Simulation summary

orthorhombic CaPd3Sn (space group #63) / r²SCAN / colour CIELAB (L*): 80 / colour CIELAB (a*): 2 / colour CIELAB (b*): 8 / colour CIELAB (C*): 8
orthorhombic TmNiC2 (space group #38) / r²SCAN / colour CIELAB (L*): 70 / colour CIELAB (a*): 1 / colour CIELAB (b*): 10 / colour CIELAB (C*): 10
tetragonal Zr4Cu3P8 (space group #115) / r²SCAN / colour CIELAB (L*): 77 / colour CIELAB (a*): 0.00 / colour CIELAB (b*): 4 / colour CIELAB (C*): 4
Sc3ZrSi8 (space group Pmm2) / r²SCAN / colour CIELAB (L*): 78 / colour CIELAB (a*): 1 / colour CIELAB (b*): 5 / colour CIELAB (C*): 5
tetragonal Y2Ni4RhSi3 (space group #115) / r²SCAN / colour CIELAB (L*): 79 / colour CIELAB (a*): -1 / colour CIELAB (b*): 7 / colour CIELAB (C*): 7
tetragonal YZn4 (space group #139) / r²SCAN / colour CIELAB (L*): 84 / colour CIELAB (a*): 2 / colour CIELAB (b*): -1 / colour CIELAB (C*): 2
Pd3Au4Bi (space group Immm) / r²SCAN / colour CIELAB (L*): 80 / colour CIELAB (a*): 0.00 / colour CIELAB (b*): 3 / colour CIELAB (C*): 3
orthorhombic La3YAl2 (space group #26) / r²SCAN / colour CIELAB (L*): 82 / colour CIELAB (a*): 1 / colour CIELAB (b*): 0.00 / colour CIELAB (C*): 1
hexagonal Y2PdSb2 (space group #186) / r2SCAN+rVV10 / colour CIELAB (L*): 73 / colour CIELAB (a*): 1 / colour CIELAB (b*): 4 / colour CIELAB (C*): 4
orthorhombic Y2Au3In (space group #69) / r²SCAN / colour CIELAB (L*): 75 / colour CIELAB (a*): -1 / colour CIELAB (b*): 7 / colour CIELAB (C*): 7
orthorhombic Mg5AuIn2 (space group #55) / r²SCAN / colour CIELAB (L*): 93 / colour CIELAB (a*): 0.00 / colour CIELAB (b*): 0.00 / colour CIELAB (C*): 0.00
Sr3Ag9In2 (space group Immm) / r²SCAN / colour CIELAB (L*): 89 / colour CIELAB (a*): -1 / colour CIELAB (b*): 3 / colour CIELAB (C*): 3
trigonal BaSrZn2Ge2 (space group #164) / r²SCAN / colour CIELAB (L*): 74 / colour CIELAB (a*): -2 / colour CIELAB (b*): 13 / colour CIELAB (C*): 13
Sr2Rh2Zn15 (space group R-3m) / r²SCAN / colour CIELAB (L*): 84 / colour CIELAB (a*): 1 / colour CIELAB (b*): 2 / colour CIELAB (C*): 3
tetragonal La2Au4GaAl3 (space group #115) / r²SCAN / colour CIELAB (L*): 79 / colour CIELAB (a*): -3 / colour CIELAB (b*): 5 / colour CIELAB (C*): 6
orthorhombic La3Zn3Al2 (space group #63) / r²SCAN / colour CIELAB (L*): 82 / colour CIELAB (a*): 0.00 / colour CIELAB (b*): 0.00 / colour CIELAB (C*): 0.00
hexagonal Sc4SbS3 (space group #194) / r²SCAN / colour CIELAB (L*): 70 / colour CIELAB (a*): 7 / colour CIELAB (b*): 16 / colour CIELAB (C*): 17
BaPd3Au2 (space group P6/mmm) / r²SCAN / colour CIELAB (L*): 77 / colour CIELAB (a*): 3 / colour CIELAB (b*): -2 / colour CIELAB (C*): 3
tetragonal MoFeCo6 (space group #123) / r²SCAN / colour CIELAB (L*): 85 / colour CIELAB (a*): 0.00 / colour CIELAB (b*): 3 / colour CIELAB (C*): 3
orthorhombic Ti5Rh6Au (space group #71) / r²SCAN / colour CIELAB (L*): 77 / colour CIELAB (a*): 0.00 / colour CIELAB (b*): -3 / colour CIELAB (C*): 3
La2Ru2Ir3B4 (space group Fmmm) / r²SCAN / colour CIELAB (L*): 75 / colour CIELAB (a*): -1 / colour CIELAB (b*): 1 / colour CIELAB (C*): 1
CuRhTe4 (space group P2/m) / r2SCAN+rVV10 / colour CIELAB (L*): 80 / colour CIELAB (a*): -1 / colour CIELAB (b*): 3 / colour CIELAB (C*): 3
tetragonal FeNi9Ga2 (space group #123) / r²SCAN / colour CIELAB (L*): 86 / colour CIELAB (a*): -1 / colour CIELAB (b*): 4 / colour CIELAB (C*): 4
orthorhombic Y7Pt2S2 (space group #44) / r²SCAN / colour CIELAB (L*): 72 / colour CIELAB (a*): -1 / colour CIELAB (b*): 11 / colour CIELAB (C*): 11
monoclinic V2Mo2C3 (space group #12) / r²SCAN / colour CIELAB (L*): 77 / colour CIELAB (a*): 1 / colour CIELAB (b*): 0.00 / colour CIELAB (C*): 1
hexagonal ThRhP (space group #194) / r²SCAN / colour CIELAB (L*): 72 / colour CIELAB (a*): -1 / colour CIELAB (b*): -11 / colour CIELAB (C*): 11
ZrTa2 (space group Fd-3m) / r²SCAN / colour CIELAB (L*): 80 / colour CIELAB (a*): -2 / colour CIELAB (b*): -4 / colour CIELAB (C*): 4
orthorhombic Pd3Au2Ga (space group #65) / r²SCAN / colour CIELAB (L*): 81 / colour CIELAB (a*): -1 / colour CIELAB (b*): 4 / colour CIELAB (C*): 4
monoclinic ZrGa2Al6 (space group #12) / r²SCAN / colour CIELAB (L*): 88 / colour CIELAB (a*): 0.00 / colour CIELAB (b*): -1 / colour CIELAB (C*): 1
orthorhombic IrPd2Al2 (space group #65) / r²SCAN / colour CIELAB (L*): 76 / colour CIELAB (a*): 0.00 / colour CIELAB (b*): 4 / colour CIELAB (C*): 4
tetragonal Ti5AlSb2 (space group #140) / r²SCAN / colour CIELAB (L*): 73 / colour CIELAB (a*): 3 / colour CIELAB (b*): 3 / colour CIELAB (C*): 5
Y2Mg3In3 (space group Pmmm) / r²SCAN / colour CIELAB (L*): 82 / colour CIELAB (a*): -2 / colour CIELAB (b*): 2 / colour CIELAB (C*): 3